* alpha-alumina, Ga at the Al position next to a vacancy on the O sublattice, in its lowest form at each charge: DD-r²SCAN (remark: not checked against measurements) algebraically smallest eigenvalue of Pij, the elastic dipole tensor, in the 0 charge state (positive if the crystal expands) -2.4 eV, middle principal value of the elastic dipole tensor Pij at q = 0 (positive = expands the crystal) 2.2 eV, elastic dipole tensor, max. principal value (q = 0, > 0 for expansion) 5.6 eV
* wurtzite zinc oxide, Os at the Zn position, in its lowest form at each charge: HSEsol (remark: the spin is unsure; not checked against measurements) lowest eigenvalue of the elastic dipole tensor in charge state +1, with the Fermi level at the VBM (positive for lattice expansion) 3.4 eV, median eigenvalue of Pij for q = +1 and EF = Ev (positive = lattice expansion) 8.0 eV, maximum eigenvalue of the elastic dipole tensor Pij for q = +1 and EF = E_VBM (positive = expansive) 14.0 eV
* 4H-silicon carbide, Cl at the C position next to P at the C position, in its lowest form at each charge: DD-r²SCAN (remark: not checked against measurements) algebraically smallest eigenvalue of Pij, the elastic dipole tensor, in the 0 charge state (positive if the crystal expands) 34.6 eV, middle principal value of the elastic dipole tensor Pij at q = 0 (positive = expands the crystal) 35.6 eV, elastic dipole tensor, max. principal value (q = 0, > 0 for expansion) 44.3 eV
* tetragonal HfSiO4 (hafnium silicate) (#141), interstitial Be, in the lowest form on its migration path: PBEsol (remark: not checked against measurements) lowest eigenvalue of the elastic dipole tensor in charge state +2, with the Fermi level at the VBM (positive for lattice expansion) 3.8 eV, median eigenvalue of Pij for q = +2 and EF = Ev (positive = lattice expansion) 5.6 eV, maximum eigenvalue of the elastic dipole tensor Pij for q = +2 and EF = E_VBM (positive = expansive) 6.8 eV
* alpha-quartz SiO2 (P3221), Sn on Si's site next to interstitial H, in its lowest form at each charge: HSE06 (remark: depends on the cell's size; not checked against measurements) lowest eigenvalue of the elastic dipole tensor in charge state -1, with the Fermi level at the VBM (positive for lattice expansion) 5.1 eV, median eigenvalue of Pij for q = -1 and EF = Ev (positive = lattice expansion) 7.6 eV, maximum eigenvalue of the elastic dipole tensor Pij for q = -1 and EF = E_VBM (positive = expansive) 15.7 eV
* zincblende gallium phosphide (#216), Cd at the Ga position next to Cd at the Ga position, in its lowest form at each charge: HSE06 (remark: the pair may not be bound; not checked against measurements) lowest eigenvalue of the elastic dipole tensor in charge state -2, with the Fermi level at the VBM (positive for lattice expansion) 9.5 eV, median eigenvalue of Pij for q = -2 and EF = Ev (positive = lattice expansion) 10.1 eV, maximum eigenvalue of the elastic dipole tensor Pij for q = -2 and EF = E_VBM (positive = expansive) 10.7 eV
* rhombohedral lanthanum aluminate (#167), Cr at the Al position, in its lowest form at each charge: r2SCAN (remark: rough, as the host's stress is far from linear; the supercell may bias an open shell's anisotropy; not checked against measurements) lowest eigenvalue of the elastic dipole tensor in charge state +2, with the Fermi level at the VBM (positive for lattice expansion) 0.4 eV, median eigenvalue of Pij for q = +2 and EF = Ev (positive = lattice expansion) 2.5 eV, maximum eigenvalue of the elastic dipole tensor Pij for q = +2 and EF = E_VBM (positive = expansive) 3.4 eV
* wurtzite beryllium oxide, Ga at the Be position next to a vacancy on the Be sublattice, in the lowest form on its migration path: r2SCAN (remark: a rival form or path lies close; not checked against measurements) lowest eigenvalue of the elastic dipole tensor in charge state -1, with the Fermi level at the VBM (positive for lattice expansion) 3.9 eV, median eigenvalue of Pij for q = -1 and EF = Ev (positive = lattice expansion) 19.9 eV, maximum eigenvalue of the elastic dipole tensor Pij for q = -1 and EF = E_VBM (positive = expansive) 20.4 eV